DFT results

| Crystal | Space group | System | Functional | Result |
|---|---|---|---|---|
| NbTaSc | No. 156 | - | GGA-PBEsol | density of states within about 0.2 eV of the Fermi level 1.208 states/eV per atom; mean Fermi velocity 2.958 10⁵ m/s; shear modulus (Hill average) 45.35 GPa; Young's modulus (Hill average) 122.1 GPa; elastic constant C11 202.9 GPa; elastic constant C12 111.9 GPa |
| Ni5Ag3 | Fmmm | -1.2% uniaxial strain along [100] | PET-OMat-S (machine-learned potential) | volume 13.2 Å³/atom |